Computed values

Crystal	Symmetry	Theory	Result
sodium tetratungstate	P-1, triclinic	r2SCAN meta-GGA	density 6.72 g/cm³; crystal binding energy relative to isolated atoms 5.99 eV atom⁻¹
Hg2OS	P2, monoclinic	r2SCAN+rVV10	density 8.68 g/cm³; energy relative to competing phases 59 meV atom⁻¹; crystal binding energy relative to isolated atoms 2.36 eV atom⁻¹
LaYNi2Te5	P2/m, monoclinic	r2SCAN+rVV10	density 6.23 g/cm³; energy relative to competing phases 235 meV atom⁻¹; crystal binding energy relative to isolated atoms 4.29 eV atom⁻¹
MgMnNi4Al2	I4/mmm, tetragonal	r2SCAN meta-GGA	density 6.23 g/cm³; crystal binding energy relative to isolated atoms 4.26 eV atom⁻¹; density of states at the Fermi level 0.604 per eV per atom